TiIn4N5 [I-4m2]; PET-MAD-S 1.6 (machine-learned potential); elastic modulus C$_{44}$: 81.40 GPa; Poisson's ratio (Voigt–Reuss–Hill average): 0.322; speed of sound (longitudinal, polycrystalline): 5.878 km s⁻¹; polycrystalline shear wave velocity: 3.013 km s⁻¹; Debye temperature derived from elastic moduli: 408.6 K
NbFeAs [F$\bar{4}$3m, no. 216]; r²SCAN (remark: without LO-TO splitting); highest phonon wavenumber at q = 0 (without LO–TO splitting): 284 cm^-1
Ti$_{6}$GaSi [P$\bar{6}$m2, no. 187]; r²SCAN; cell length a: 5.655 Å; lattice parameter c: 4.562 Å; ρ$_{calc}$: 5.060 g/cm3; ⟨d$_{NN}$⟩: 2.756 Å
Y$_{2}$CSe [R$\bar{3}$m, no. 166]; HSE; theoretical band-gap energy: 0.36 eV
BaRh$_{2}$GaAs [I4mm, no. 107]; optB88-vdW; DOS within ~0.2 eV of E$_{F}$: 0.321 states/eV per atom
BaSiF6 [R-3m], +2% uniaxial strain along [0001]; DFT-LDA; strain energy: 2.161 meV atom⁻¹; uniaxial stress (tension positive): 2.798 GPa
NbAuAl [I4mm, no. 107]; PET-OMAD-S (machine-learned potential); bulk modulus B: 157 GPa
W$_{3}$VN$_{4}$ [P3m1, no. 156]; r²SCAN (remark: doubtful); volume: 11.5 A^3/atom